Task: estimate the ωB97M(2)//PBE0-D3(BJ) result for the gas-phase reaction Si(nBu)(NMe2)3 → SiH(NMe2)3 + C4H8 (C4H8: 1-butene) (remark: not checked against measurements).
Answer: single-step enthalpy barrier at 298 K 339.2 kJ/mol

Q: What does LAK on r²SCAN geometries give for an In atom (with a share of the trapped electrons; neighbours O at 2.11, 2.18 and 2.23 Å; nearest metal In at 2.80 Å; 3.6 Å from the defect) at interstitial H (charge -1; as a hydroxyl; nearest metals Ga at 2.3 Å, Ga at 2.8 Å, In at 3.3 Å, In at 3.3 Å and In at 3.6 Å) in amorphous InGaZnO4 generated with a cooling rate of 270 K/ps (remark: such values missed their lab check, which had only other elements; a learned potential made the glass; metals trap two of the electrons, and in HSE06 such forms are almost never as stable as charge +1)?
A: The ¹¹⁵In quadrupolar coupling constant C_Q is -304 MHz and the EFG tensor asymmetry is 0.26.

Task: estimate the transition-state theory on ωB97M-V//r²SCAN+rVV10 with a CCSD(T) cluster correction result for the reaction O-H* + SiH2(NHtBu)2 → O-SiH2(NHtBu)* + tBuNH2 (first ligand exchange) on hydroxylated (101) surface of α-cristobalite SiO2, 4.9 OH nm⁻², all single silanols (surface cell area 1.63 nm²) (remark: r2SCAN+rVV10 missed its lab check on barriers).
Answer: log10[k(100 °C)/s⁻¹], starting from the adsorbed state 6.5, log10[k(200 °C)/s⁻¹], starting from the adsorbed state 7.8, log10[k(300 °C)/s⁻¹], starting from the adsorbed state 8.6 and log10[k(400 °C)/s⁻¹], starting from the adsorbed state 9.1

Q: What does PBEsol ΔSCF on r²SCAN+rVV10 geometries give for a Si atom (bonded to 2 Cl, and to N of the surface) of intact adsorbed SiCl2 on (0001) face of beta-Si3N4 bearing 6.0 NH2 and 6.0 NH species per square nanometre (θ = 0.67 nm⁻²) (remark: not checked against measurements; at best metastable, as a reacted form is lower)?
A: The ΔBE(Si 2p3/2) vs. gas-phase SiCl2 (reference Si bonded to 2 Cl) is -3.99 eV.

Q: What does B2GP-PLYP-D3(BJ)//ωB97X-D3(BJ) give for the gas-phase DEA channel TaCl4(O2CH) + e⁻ → TaCl4 + O2CH⁻ (remark: not checked against measurements)?
A: The thermodynamic threshold energy at 0 K is 0.91 eV.

Task: estimate the r²SCAN on r²SCAN+rVV10 geometries result for a C atom (bonded to 3 H and N; one of 6 alike) of gaseous tris(dimethylamido)(isopropyl)tin (Sn(iPr)(NMe2)3) (free molecule).
Answer: Bader charge on C in the ground state 0.33 e, Bader charge on C in the core-hole state, including the charge of the hole -0.75 e and initial-state C 1s CLS range over like atoms (max − min) 0.18 eV

Task: estimate the PBE0-D3(BJ) result for gaseous HfF4(NMe3).
Answer: Hf-F bond length (central atom to ligand) 1.913 Å, Hf-N bond length (central atom to ligand) 2.432 Å, intrinsic atomic orbital charge on the central Hf 1.90 e and Bader partial charge on the Hf centre 2.82 e

Task: estimate the DD-r²SCAN result for substitutional bismuth in diamond cubic silicon (most favourable atomic arrangement for each defect charge).
Answer: relaxation volume in charge state +1 with the Fermi level at the valence band maximum 15.5 Å^3, relaxation volume ΔV_rel of the +1 charge state, Fermi energy at the conduction band edge 12.8 Å^3, dE_f/dε_∥ ((001) biaxial strain, tension positive, charge state +1, E_F = E_VBM) -121 meV/% and strain derivative of the defect formation energy under uniaxial tension along [110], charge state +1, Fermi level at the VBM -57 meV/%

Task: estimate the ωB97X-D3(BJ) result for gaseous NbO(OMe)3 (name: trimethoxooxoniobium).
Answer: length of the shortest bond between central Nb and ligand O 1.700 Å, center-to-ligand d_max(Nb–O) 1.892 Å, smallest ∠(O–Nb–O) 108 ° and largest O–Nb–O bond angle 111 °

Task: estimate the r²SCAN+rVV10 result for an MFM capacitor of tetragonal (P4mm) PbTiO3 (001) with its Ir-terminated IrAl(001) top and bottom electrodes shorted (17 cation planes thick, ending in PbO, CsCl-type IrAl strained to fit the film, abrupt single-domain model, at the interface that the polarization points toward) (remark: not checked against measurements; the electrode is strained by up to 8.3%).
Answer: interface distance d from the film's terminal cations to the electrode's first atomic layer 2.65 Å, vertical buckling in the electrode's terminating layer at the interface 0.05 Å, net charge of the nearer electrode half by Bader partitioning, normalised to interface area -1.69 e/nm², average Bader charge per O atom in the film's outermost O layer -1.16 e and greatest out-of-plane protrusion of the film's O atoms past its interfacial cation layer -0.51 Å

Task: estimate the DFT-r2SCAN result for an O vacancy with added N near the interface of amorphous SiO2 on amorphous InGaZnO4 (6.4 Å into the amorphous InGaZnO4 from interface 1) (remark: one site in one model; a metastable level in HSE06; the glass itself may hold the carrier; includes a wider rearrangement of the stack; the same calculation in HSE06 missed its lab check).
Answer: (+2/+1) charge transition level above the a-InGaZnO4 VBM 1.47 eV and (+1/0) charge transition level above the a-InGaZnO4 VBM 1.03 eV

Task: estimate the optB88-vdW//r²SCAN+rVV10 result for the reaction [C2H3O2]* + Hf(MeCp)2Me(OMe) → Me* + [C2H3O2]Hf(MeCp)2(OMe)* (Hf(MeCp)2Me(OMe) = methoxo(methyl)bis(methylcyclopentadienyl)hafnium) at a full inhibitor layer of acetic acid (bound by AcOH → C2H3O2* + ½ H2; 6.7 per nm²) on Cu(111) (clean surface) (1.48 nm² surface unit cell) (remark: not checked against measurements; a higher saddle may lie on the way; an unconfirmed saddle).
Answer: TS energy relative to separated reactants 1.79 eV and E_TS − E_IS, with the adsorbed state as initial state (IS) 2.59 eV

Task: estimate the CCSD(T)//PBE0-D3(BJ) result for the gas-phase reaction Cd(OEt)2 → Cd(OEt) + OEt (remark: not checked against measurements).
Answer: bond dissociation energy at 298 K (as an enthalpy) 288.7 kJ/mol

Q: What does transition-state theory on rev-vdW-DF2//r²SCAN+rVV10 give for tetrakis(dimethylamido)hafnium adsorbed on a full inhibitor layer of 3-hexyne (bound by hexyne → C6H9* + ½ H2; 3.4 per nm²) on Co(0001) (clean surface) (1.47 nm² surface unit cell) (remark: not checked against measurements; with estimated vibrations)?
A: The 150 °C rate constant for desorption as the intact molecule, as log10(k/s⁻¹) is 12.6.

Task: estimate the PBEsol ΔSCF on r²SCAN+rVV10 geometries result for a surface Mg atom (bonded to 5 O, and to O of the adsorbate; 0.1 Å above the adsorbate-free surface's top heavy atom; one of 2 alike) beside intact adsorbed CO2 on bare MgO(100) (coverage 0.71 per nm²).
Answer: Mg 2p3/2 chemical shift referenced to the substrate's own Mg 2p3/2 line 0.79 eV

Q: What does DFT-r2SCAN give for a Zn atom (bonded to 4 O; 3.88 Å from the defect) at an O vacancy holding two H (charge +2; as one H on metal and a hydroxyl; the missing O was bonded to 2 In and 2 Zn; nearest metals Zn at 1.8 Å, In at 2.1 Å, In at 2.4 Å, Zn at 3.0 Å and Ga at 3.4 Å) in amorphous multicomponent oxide with In, Ga and Zn cations in a mole ratio of 1:1:2 (remark: such values missed their lab check; a learned potential made the glass)?
A: The C_Q(⁶⁷Zn) is -5.0 MHz and the EFG tensor asymmetry is 0.36.